First-principles data

- Si3Ge5O16 (P1), pressure: 6 GPa: HSE12 calculated direct band gap 6.872 eV
- Mg3Al2P4 (C2/c): DFT-r2SCAN density 2.336 g/cm3, mean distance to the closest neighbouring atom 2.432 Å, unit-cell edge length a 12.28 Å, lattice constant b 8.521 Å, lattice parameter c 6.815 Å, conventional unit-cell parameter β 90.74 °
- ZrTiSnS6 (R3), +1% (0001) biaxial strain: r²SCAN+D3(BJ) mean atomic volume 22 A^3/atom
- SrCaS2O8 (R-3), +1.6% strain applied along the [0001] axis: LAK average electron effective mass 0.48 m₀